DFT results

1. (010) Ga4BNP4 surface (space group Cm), thickness t = 7.2 Å: HSE06 electron affinity 3.84 eV
2. (010) Fe11Si surface (space group Cmmm), thickness t = 17.7 Å: PBEsol magnetic moment 1.90 μB per atom